CoMoNiSi3 in Pm, monoclinic by WC (remark: doubtful: it includes the strain energy of another functional's geometry) => excess enthalpy over a mechanical mixture of R3m MoNi2Si3 and R3m MoCo2Si3 22.46 meV atom⁻¹